Calculated properties

We ran r2SCAN on tetragonal ordered Mg0.6Hg0.4S [I-4m2] and found that its directionally averaged hole effective mass (harmonic mean) is 0.603 m0, its Voigt–Reuss–Hill shear modulus is 18.19 GPa, its E_Hill is 49.54 GPa, its elastic tensor component C11 is 90.90 GPa and its elastic tensor component C12 is 36.72 GPa. We ran PBEsol on orthorhombic Ti2HfBa3O9 [Amm2] (remark: doubtful) and found that its directionally averaged hole effective mass (harmonic mean) is 1.386 m0. We ran PBEsol+D3 on MgHg5S6 [C222] (remark: doubtful: the gap is so narrow that the bands may be inverted) and found that its directionally averaged hole effective mass (harmonic mean) is 0.128 m0. When monoclinic As2SSe2 [C2/m] (at 0.5 GPa) is calculated with rev-vdW-DF2, the directionally averaged hole effective mass (harmonic mean) is 0.409 m0.